Calculations on the etch step (*NH)2(*O)Si(OH) + HCl(g) → (*NH)2(*O)SiCl + H2O(g) (HCl replacing OH) on amorphous Si2N2O with 1.7 NH2, 3.4 OH and 3.4 NH per nm² (at the Si that starts bonded to O at 1.62, O at 1.66, N at 1.70 and N at 1.73 Å, whose 1.62 Å bond breaks, 1.18 nm² cell) with RPBE//r²SCAN+rVV10 (remark: r2SCAN+rVV10 missed its lab check on barriers; a proton is already shared or passed in the adsorbed state; its edge-sharing tetrahedra may be unusually reactive; one patch of a glass that a learned potential made; one site of one small amorphous model; the surface is metastable, as it has a lower form) yield an Ea (from the adsorbed state) of 1.68 eV.
Calculations on N_O–Zn_Sn in tetragonal rutile SnO2 (charge 0, spin 1/2, about C1 symmetry, nucleus: O with 3 Sn at 2.05 to 2.08 Å, 2.8 Å from the atom with the most spin) with DD-PBE0 on HSE06 geometries yield an isotropic ¹⁷O hyperfine constant A_iso of -9.15 MHz, an anisotropic ¹⁷O hyperfine coupling constant b (A∥ = a + 2b) of -4.67 MHz, a ¹⁷O CQ of 6.45 MHz and a N↑ − N↓ in the atom's Voronoi cell of 0.025 electrons.
With G0W0@r²SCAN + r²SCAN relaxation energies, we obtain for Ta_Zn in zinc-blende ZnS (remark: spin-orbit coupling matters here, and is left out; less sure for a partly filled d or f shell; an unsure finite-size correction; the host's gap may be too narrow; not converged with the cell's size; not checked against measurements) a triple donor level (3+/2+) above Ev of 1.02 eV.
Calculations on the reaction AlH3(N(CH3)3)* → AlH3* + N(CH3)3* on Ru(0001) precovered with 9.8 O per nm² (1.02 nm² cell) with harmonic transition-state theory on rev-vdW-DF2 (remark: this method missed its lab check on clean surfaces' barriers; it may split as it lands; the barrier may be too high, as the path starts above the reactants' lowest state; may be too fast, as any rise to the separated fragments isn't counted) yield a log10 k_fwd (s⁻¹) at 200 °C of -3.4, a log10 k_fwd (s⁻¹) at 300 °C of -0.5 and a log10 k_fwd (s⁻¹) at 400 °C of 1.6.
With HSE06, we obtain for Al on Si's site next to Ti on Hf's site in HfSiO4 in I41/amd (charge 0, spin 1/2, about Cs symmetry, nucleus: Si with 4 O at 1.63 Å, 3.19 Å from the atom with the most spin) (remark: the isotropic part lacks core polarization) an eigenvalue of A(²⁹Si) closest to zero of 1.38 MHz, a ²⁹Si hyperfine parameter A2 (principal values ordered by magnitude) of 2.29 MHz and a silicon-29 hyperfine interaction along the principal axis of strongest coupling of 2.59 MHz.
With PBEsol, we obtain for GdScO3 in its perovskite form ((110) film coherently strained by 0% in plane, P-1, pseudocubic frame with a ≤ b, monodomain at 0 K and fixed strain) (remark: not checked against measurements) an average total (electronic + ionic) dielectric constant of 26.4, a static out-of-plane permittivity of 28.3, a static dielectric constant ε0 in the a direction of 24.4, a static permittivity in the b direction of 30.2 and a static dielectric constant along c of 24.5.
Calculations on fluorinated bixbyite Y2O3(111), with 3.1 bridging F per nm², after adsorbing 1.0 HF per nm² (1.94 nm² cell) with r²SCAN+rVV10 yield a q_O from Bader analysis before modification, averaged over surface O that will bond to 1 added H of -1.46 e, a post-modification mean Bader charge of surface O bound to 1 added H of -1.36 e, a mean d(O–Y) of intact back bonds, pre-modification, surface O receiving 1 added H of 2.209 angstrom and an average backbond length to Y after the modification for surface O bound to 1 of the added H (intact backbonds only) of 2.442 angstrom.
Calculations on the elementary step CH3OH* → CH3O* + H* on Cl-covered Mo(321) with 7.2 preadsorbed Cl atoms per nm² (1.11 nm² of surface per periodic cell) with rev-vdW-DF2 yield a TS O···H distance (bond cleavage) of 1.30 angstrom, a ν‡ (magnitude of the imaginary frequency, fixed slab) of 1400 cm^-1, a total net Bader charge of the adsorbed species in the TS geometry of -0.37 e and a zero-point energy contribution to the forward activation barrier of -0.18 eV.
Calculations on an O atom (bonded to 2 In and 1 Ga; 2.76 Å from the defect) at interstitial H (charge -1; as H on metal; nearest metals Zn at 1.7 Å, In at 1.8 Å, Zn at 2.8 Å, Ga at 3.1 Å and In at 3.2 Å) in amorphous In-Ga-Zn oxide (In:Ga:Zn = 3:1:1) with LAK on r²SCAN geometries (remark: such values missed their lab check; a learned potential made the glass; usually not the lowest form at this charge) yield a ¹⁷O NMR quadrupolar coupling parameter C_Q of 5.32 MHz.
Calculations on the hafnium oxide HfO2 in Pca21, orthorhombic (polar orthorhombic, axes b < c < a, shear on the (001) plane along [100], other stress components relaxed) with RPBE (remark: the same calculation in r2SCAN missed its lab check; the functionals may not fail in the same way) yield an ideal shear strength (first maximum of the true stress) of 1.91 GPa.
With PBEsol on HSE06 geometries, we obtain for F on O's site next to interstitial H in theta-Al2O3 in C2/m (charge -1, spin 1/2, on the O site with 3 Al at a mean 1.83 Å, about C1 symmetry, nucleus: F with 3 Al at 1.88 to 2.02 Å and 1 H at 2.05 Å, part of the defect, 1.93 Å from the atom with the most spin) (remark: this charge is never the stable one) a N↑ − N↓ in the atom's Voronoi cell of 0.059 electrons.
With RPBE//rev-vdW-DF2, we obtain for cleavage of SiH2I2* into SiHI2* + H* on a tetragonal MoSi2(112) slab terminated by Si and pre-covered by 1.8 C6H6 per nm² (1.65 nm² of surface per periodic cell) (remark: the reactant is unbound in this method, so this means little) a forward activation barrier from the adsorbed reactant of 0.38 eV.
Calculations on Sb_N in wurtzite AlN in P63mc, hexagonal (charge +2, spin 1, about Cs symmetry, nucleus: Al with 4 N at 1.84 to 1.95 Å and 1 Al at 2.58 Å, 4.68 Å from the atom with the most spin, mean of 2 alike) with PBEsol on HSE06 geometries (remark: the sign means little, as η is near 1) yield a ²⁷Al CQ of -8.43 MHz.
With r2SCAN, we obtain for B on In's site next to interstitial H in zinc-blende InP in F-43m (charge -1, C3v symmetry, local vibrational mode: the highest of 7 found about its light atoms, mainly a stretch of B-H) (remark: the defect has a further local mode, which wasn't calculated) a ν_harm of 2404 cm^-1, a vibrational wavenumber in the harmonic approximation using a cell with 64 sites and a single k point of 2402 cm^-1, a wavenumber ν̃ in the harmonic approximation for ²H on the defect's H site of 1767 cm^-1 and a harmonic vibrational frequency with the defect's ¹¹B replaced by ¹⁰B of 2413 cm^-1.
Calculations on Sc_Mg–H_i in magnesium oxide MgO in Fm-3m, cubic (charge +1, spin 1/2, about C3v symmetry, nucleus: Sc with 1 H at 1.93 Å and 6 O at 2.11 to 2.13 Å, part of the defect, 1.93 Å from the atom with the most spin) with HSE06 (remark: not checked against measurements; this charge is never the stable one) yield an eQV_zz/h at the ⁴⁵Sc nucleus of 4.07 MHz and a quadrupolar asymmetry parameter ηQ of 0.00.
With rev-vdW-DF2, we obtain for O3 on MeCp-covered Rh(211) (MeCp coverage 1.7 nm⁻²) (1.78 nm² of surface per periodic cell) (remark: an adsorbed state may be short-lived; it may split as it lands; the layer has a lower arrangement that the search missed) a Bader charge on the adsorbate (net) of -0.83 e, a change in surface work function after adsorption of 0.26 eV and a highest unscaled harmonic adsorbate frequency ω_max of 753 cm^-1.
Calculations on the reaction 1/2 [RuF5]2(g) + 7/4 Si2H6(g) → RuSi(s) + 5/2 SiH2F2(g) + 11/4 H2(g) with ωB97M(2) with measured sublimation enthalpies and rev-vdW-DF2's formation energy of the solid (remark: the same calculation in ωB97M-V missed its lab check) yield a ΔH(298 K) of reaction of -12.58 eV.
With transition-state theory on HSE06//r²SCAN+rVV10, we obtain for a single Au adatom on monolayer h-BN under 3% of biaxial tension (remark: the same calculation in r2SCAN+rVV10 missed its lab check on barriers; the prefactor is assumed, and may be tenfold off; only a scale, as the barrier is under 3 kT) a hopping rate per path in the easiest direction at 25 °C of 2.9e+12 s⁻¹, a hopping rate per path in the easiest direction at 100 °C of 4.2e+12 s⁻¹, a hopping rate per path in the easiest direction at 250 °C of 7e+12 s⁻¹ and a hopping rate per path in the easiest direction at 400 °C of 9.9e+12 s⁻¹.
With harmonic transition-state theory on optB88-vdW//rev-vdW-DF2, we obtain for the reaction SiH3CH3* → CH3* + SiH3* on Si-terminated C54-TiSi2(111) precovered with 8.8 Br per nm² (1.36 nm² of surface per periodic cell) (remark: the same calculation in rev-vdW-DF2 missed its lab check on clean surfaces' barriers; the layer has a lower arrangement that the search missed; the surface itself rearranges; the search may have missed a lower arrangement of the layer; may include a further rebuilding of the surface; the layer is metastable; only an estimate, as no saddle converged) a log10 of the reactive sticking coefficient at 300 °C, neglecting site blocking by the layer of -23.2.
Calculations on the band of the O-H stretch of weakly hydrogen-bonded OH bonded to Hf and two La (one mode per cell) at the reacting site before the step O-HfCl3* + H2O → O-HfCl2(OH)* + HCl (earlier: HfCl4 binds at O-H and loses Cl as HCl) on hydroxylated h-La2O3(0001) (10.0 OH nm⁻²) (cell covering 1.2 square nanometres) with rev-vdW-DF2 (remark: one of several forms of this termination) yield an average bond length for the stretching mode of 0.980 angstrom.
With HSE06 on r²SCAN geometries, we obtain for an O atom (bonded to 1 Ga and 2 Zn; to 1 Ga and 3 Zn without the defect; 3.38 Å from the defect) at interstitial H (charge +1; as a hydroxyl; nearest metals Zn at 2.5 Å, Zn at 2.5 Å, Ga at 2.7 Å, Zn at 2.9 Å and Zn at 3.3 Å) in amorphous Ga-Zn mixed oxide with a molar Ga-to-Zn ratio of 1:5 (remark: such values missed their lab check; a learned potential made the glass) a ¹⁷O NMR quadrupolar coupling parameter C_Q of 4.94 MHz.
Calculations on Sr-doped, O-deficient tetragonal ZrO2 (P42/nmc) with Sr on 6.25% of cation sites and compensating vacancies on 3.12% of O sites (in-plane lattice fixed to the polar phase's (001) plane at -2% biaxial strain, most stable orientation of this phase, one Zr30Sr2O62 special quasirandom structure) with HSE06 on r²SCAN+rVV10 geometries (remark: not checked against measurements) yield a computed band-gap energy (counting any defect levels) of 5.65 eV.
With r2SCAN, we obtain for C11b WSi2 with S substituted on Si sites at the (114)[1-10] symmetric tilt grain boundary (solute at the most compressed Si site of the GB, 1 atom per 0.82 nm²) (remark: not checked against measurements) a ΔE_seg from a substitutional site in bulk WSi2 (negative = attractive) of -0.48 eV.
Calculations on the reaction Ta((CH3)3CN)(N(CH3)2)2(NH2)* → Ta((CH3)3CN)(N(CH3)2)2* + NH2* on N-terminated ε-TaN(10-11) with RPBE//rev-vdW-DF2 (remark: the barrier may be far too high, as the path may not begin at the reactant's lowest pose) yield a forward activation barrier from the adsorbed reactant of 1.12 eV.
With harmonic transition-state theory on RPBE//rev-vdW-DF2, we obtain for the reaction Al(CH3)2(Cp)* → Al(CH3)(Cp)* + CH3* on Al/Cu-terminated θ-CuAl2(101) a log10 k_fwd (s⁻¹) at 200 °C of 9.4, a log10 k_fwd (s⁻¹) at 300 °C of 9.9, a log10 k_fwd (s⁻¹) at 400 °C of 10.3, a log10 of the backward rate constant in site⁻¹ s⁻¹ at 300 °C and unit coverages of 8.5 and a log10 of the reaction probability per incident gas molecule at 300 °C of -8.0.
With LC-ωPBE, we obtain for near-interface V_O, SiO2 on the polar faces of Al0.25Ga0.75N (5.9 Å into the amorphous SiO2 from interface 1, the metal face, (0001), of Al0.25Ga0.75N against SiO2, total charge 0, reaction: among the atoms of Si-Si + a free H atom, a step that forms Si-H) (remark: one path at one site in one model; a more direct path may be much lower; the start was held apart, and is no minimum; a doubtful saddle; no saddle lies above both ends; not checked against measurements) a ΔE‡ (forward) of 0.00 eV.
With r2SCAN, we obtain for titanium in place of an nickel atom in amorphous Ni60Nb40 (mean across local environments, one per site) (remark: not checked against measurements; a learned potential made the glass; only 2 sites gave a value) a formation energy of the substitutional atom, bulk Ti and Ni references of 0.49 eV.
With r²SCAN+rVV10, we obtain for tetragonal (P42/nmc) HfO2 with Ba on 6.25% of the cation sites and compensating vacancies on 3.12% of the O sites (clamped to the polar phase's (111) plane at +2% biaxial strain, in its own lowest orientation, one quasi-random Hf30Ba2O62 cell) (remark: this method missed its lab check; the tetragonal cell is distorted, and is tetragonal only on average) a mean static dielectric constant at fixed strain of 27.8, a static εzz at fixed strain, z along the film normal and the fourfold axis at about 55° to z of 23.9, a smallest principal component of the clamped static dielectric tensor of 21.8, an intermediate principal value of the clamped static dielectric tensor of 28.6 and a largest principal static εr at constant strain of 33.0.
Calculations on the reactant-complex minimum on the gas-phase potential energy surface for the protolysis ZrF4 + (CH3)2NNH2 → Zr(CH3N(CH3)NH)F3 + HF (S = 0) with r²SCAN-D4//ωB97X-D3(BJ) (remark: not checked against measurements) yield a ΔH(298 K) relative to separated reactants of -105.3 kJ/mol.
With HSE06 on r²SCAN geometries, we obtain for an O atom (bonded to 1 In and 2 Ga; 3.27 Å from the defect) at an O vacancy with one H 3.2 Å away (charge -1; as H on metal; the missing O was bonded to 3 Ga; the metals nearest to the vacant site are Ga at 1.6 Å, In at 1.8 Å, Ga at 2.1 Å, Ga at 3.1 Å and Ga at 3.4 Å) in amorphous In-Ga mixed oxide with a molar In-to-Ga ratio of 1:5 (remark: such values missed their lab check; a learned potential made the glass; metals trap two of the electrons, and in HSE06 such forms are almost never as stable as charge +1) a ¹⁷O NMR quadrupolar coupling parameter C_Q of 5.15 MHz.
Calculations on F diffusion along the Σ11 (113)[1-10] symmetric tilt grain boundary in bcc W with r2SCAN (remark: this method missed its lab check) yield an energy of substitutional F relative to the lowest-energy F configuration there of 0.85 eV and a relative energy of interstitial F, referenced to the most stable F state there of 0.00 eV.
With r²SCAN+rVV10, we obtain for a Pca2_1 ZrO2 (001) slab in vacuum (6 cation layers) (polarization along the c axis, 1×2 cell, 2 added OH⁻ ions on the positive face and 2 added H⁺ ions on the negative face, 1 La_Zr with 1 H_i in the 53 Å² cell, dopants in the outer cation layer of the negative polar surface) (remark: not checked against measurements) an energy of solution of hexagonal La2O3 with uptake of H2O and formation of monoclinic ZrO2 of -2.098 eV per La.